HSE06 on r2SCAN+rVV10 geometries gives Te-doped m-Hf₀.₅Zr₀.₅O₂ (P21/c), 3.12 cat% Te (fully relaxed, single Zr₁₆Hf₁₅TeO₆₄ SQS) (remark: not checked against measurements) a highest occupied level relative to that of the polar Pca2_1 phase, aligned at the anions of -0.08 eV and a ΔE_CBM vs polar Pca21 phase (anion alignment) of -0.19 eV. HSE06 on r2SCAN geometries gives a Ga atom (bonded to 4 O; 3.29 Å from the defect) at an O vacancy holding one H (charge +1; as H on metal; the missing O was bonded to 1 Ga and 2 Zn; nearest metals Ga at 1.7 Å, Zn at 1.9 Å, Zn at 2.9 Å, Ga at 3.4 Å and Zn at 3.4 Å) in amorphous InGaZnO_x (In/Ga/Zn molar ratio 1/1/4) (remark: such values missed their lab check; a learned potential made the glass) a ⁷¹Ga quadrupolar coupling constant C_Q of -9.5 MHz. transition-state theory on RPBE//r2SCAN+rVV10 predicts that the etch step Cl2(g) → Cl (held as an anion, near the surface but with no covalent bond to it) + Cl (on the site's own Si and its neighbour Si), with the surface's Si-Si (the named bond) parted (the first reaction of Cl2 near the Si-Si dimer bond of (*Ge)(*Si)(*SiCl)SiCl; Ge in place of one of the site's Si neighbours) on (2×1) Si(100) with Cl on every dimer atom, one each (1.18 nm^2 surface supercell) (remark: r2SCAN+rVV10 missed its lab check on barriers; another bond may react more easily) has a log10 of the pseudo-first-order rate constant in s⁻¹ per free site, from the gas at 1 Torr and 25 °C of -19.8, a log10 of the pseudo-first-order rate constant in s⁻¹ per free site, from the gas at 1 Torr and 250 °C of -10.2 and a log10 of the pseudo-first-order rate constant in s⁻¹ per free site, from the gas at 1 Torr and 600 °C of -5.0. r2SCAN on r2SCAN+rVV10 geometries gives the reaction Ti-O + H2O → Ti-OH + H-O of one molecule with one Ti-O bond in amorphous TiO2 (at one 2.02 Å bond picked as typical, with the attacked Ti bonded to 6 O, and the leaving O to 3 Ti at angles of 101° and 138° to the bond) (remark: not checked against measurements; a learned potential made the glass; other bonds change too; the search is unsure in glasses with a metal) an energy of the molecular precursor state relative to the gas-phase molecule plus the empty glass of 1.23 eV. LAK on r2SCAN geometries gives an O atom (bonded to 3 Ga; 2.86 Å from the defect) at interstitial H (charge +1; as a hydroxyl; nearest metals Ga at 2.5 Å, Ga at 2.5 Å, Ga at 2.7 Å, Ga at 3.3 Å and Ga at 3.5 Å) in In-Ga-O in the amorphous phase (In:Ga at. ratio 1:2) (remark: such values missed their lab check; a learned potential made the glass) a ¹⁷O quadrupolar coupling constant C_Q of 4.93 MHz. PBEsol on HSE06 geometries gives Fe on In's site in bixbyite In2O3 [Ia-3] (charge +1, spin 2, on the In site with 6 O at a mean 2.19 Å, about C2 symmetry, nucleus: In with 6 O at 2.12 to 2.29 Å, 3.33 Å from the atom with the most spin, mean of 2 alike) (remark: the isotropic part lacks core polarization) an isotropic part of the ¹¹⁵In hyperfine interaction of 13.4 MHz and a ¹¹⁵In anisotropic HF coupling A_aniso (A∥ = A_iso + 2A_aniso) of 1.45 MHz. r2SCAN+rVV10 predicts that wurtzite-type AlN substituted with magnesium on 18.8% of the cation sites and compensating nitrogen vacancies on 6.25% of the nitrogen sites (fully relaxed, single Al₃₉Mg₉N₄₅ SQS) has a piezoelectrically stiffened longitudinal sound velocity along the c axis of 9.72 km/s. RPBE predicts that the Σ99 (7 7 10)[1-10] symmetric tilt grain boundary in bcc W (remark: the same calculation in r2SCAN missed its lab check) has a σGB (grain boundary energy) of 2.269 J/m2.